DFT results

formula  system  theory  remark  base-10 logarithm of the rate constant for desorption of the intact molecule in s⁻¹ at 150 °C  base-10 logarithm of the rate constant for desorption of the intact molecule in s⁻¹ at 250 °C  base-10 logarithm of the rate constant for desorption of the intact molecule in s⁻¹ at 350 °C
non-crystalline SiO$_2$ with 4.1 surface OH groups per square nanometer  (cyclopentadienyl)tris(dimethylamido)hafnium adsorbed on a full inhibitor layer of methanesulfonic acid (bound by MeSO3H + OH* → CH3SO3* + H2O; 3.4 per nm²), surface cell area 1.45 nm²  transition-state theory on optB88-vdW//r2SCAN+rVV10  not checked against measurements; one patch of a glass that a learned potential made; the slab has a lower form; with estimated vibrations  8.6  10.7  12.0